Hg5Ga2Ge2Se11 (space group P1) was studied in DFT-r2SCAN, where its mean atomic volume equals 28.0 Å³ per atom.

Within DFT-PBE, C4 Si1 V2 W3 (space group P6̄m2, hexagonal) is found to have a mean atomic volume of 10.8 Å³ per atom.